Simulation summary

Zn3BeSeTe3 in Amm2
functional: WC
remark: doubtful: it includes the strain energy of another functional's geometry
energy of formation: -0.45 eV per atom

AlRu2B2 in Cmmm
functional: RPA@PBEsol
remark: doubtful: it includes the strain energy of another functional's geometry
energy of formation: -0.33 eV per atom

AgCaAsS4 in I-4, I-4 order with 78% unlike pairs
functional: r²SCAN
energy of formation: -0.73 eV per atom

GaAgSeSO8 in C2/m, C2/m order with 0% unlike pairs
functional: GGA-PBEsol
energy of formation: -1.11 eV per atom

KAt in F-43m
functional: PET-MAD-S 1.6 (machine-learned potential)
energy of formation: -1.41 eV per atom

CsCl-type RhFe
functional: GGA-PBEsol
energy of formation: 0.03 eV per atom

Al2Ru2Ce2C in C2/m
functional: GGA-PBEsol
energy of formation: -0.37 eV per atom

AlFe2 in P-3m1
functional: r²SCAN
energy of formation: -0.23 eV per atom

Zr3Ta5N8 in Amm2
functional: HSE
energy of formation: -1.38 eV per atom

ordered Ta0.5Nb0.5Co in P2_1/m
functional: MACE-MPA-0 (machine-learned potential)
energy of formation: -0.19 eV per atom

NbLi3O4 in I-42m
functional: r2SCAN-L
energy of formation: -2.55 eV per atom

Zr3V2S3Se7 in P3m1
functional: MACE-MPA-0 (machine-learned potential)
remark: doubtful: it includes the strain energy of another functional's geometry
energy of formation: -1.04 eV per atom